Within optB86b-vdW, Ta9VMo6 (No. 8) (long dopant–dopant distance) is found to have a D(E) averaged from about 0.4 eV below to about 0.4 eV above EF of 0.922 states/eV per atom.

Neutral antisite gold on the silver sublattice (Au_Ag) in SrAu2AgZn2 (No. 164) (36-atom simulation cell) was studied in BLYP (remark: doubtful), where its D(E) averaged from about 0.4 eV below to about 0.4 eV above EF equals 0.397 states/eV per atom.

Neutral antisite silver on the platinum sublattice (Ag_Pt) (next to 12 Pt) in Pt7Ag (No. 225) (32-atom simulation cell) was studied in DFT-HSE06, where its D(E) averaged from about 0.4 eV below to about 0.4 eV above EF equals 0.849 states/eV per atom.

A neutral Pd vacancy (14-fold site) in YPd4Al3 (R-3m) (32-atom cell) was studied in DFT-r2SCAN, where its D(E) averaged from about 0.4 eV below to about 0.4 eV above EF equals 0.389 states/eV per atom.